crystal & case & functional & remark & minimum bond length from adsorbed-species boron to surface rhodium [angstrom] & minimum bond length from adsorbed-species hydrogen to surface rhodium [angstrom] & max. B-H bond length (adsorbate) [angstrom] \\
\hline
BH2 adsorbed on Rh(211) precovered with 1.7 acac per nm² & 1.78 nm² cell, acac: acetylacetonate & rev-vdW-DF2 & an adsorbed state may be short-lived & 2.10 & 1.91 & 1.39 \\